formula & system & theory & remark & quadrupole coupling C_Q of ²H [MHz] & field-gradient asymmetry η \\
\hline
non-crystalline InGaZnO4 & H atom (neighbours Ga at 1.69 Å (which has 4 O), In at 2.23 Å (5 O); nearest O at 2.52 and 2.54 Å) at an O vacancy holding one H (charge +1; as H on metal; the missing O was bonded to 2 In, 1 Ga and 1 Zn; nearest metals Ga at 2.0 Å, In at 2.3 Å, Zn at 2.3 Å, In at 2.4 Å and Zn at 3.3 Å) & r2SCAN & such values missed their lab check, which had only other elements; a learned potential made the glass & 0.048 & 0.39 \\